First-principles data

Q: What does HSE06 give for Ge on Al's site next to Zr on Al's site in α-Al2O3 in R-3c (charge +1, spin 1/2, about C3 symmetry, nucleus: Ge with 3 O at 1.82 Å, part of the defect and with the most spin) (remark: this charge is never the stable one; the isotropic part lacks core polarization)?
A: The a_iso(⁷³Ge) is -972 MHz and the ⁷³Ge dipolar hyperfine constant T (A∥ = a_iso + 2T) is -13.5 MHz.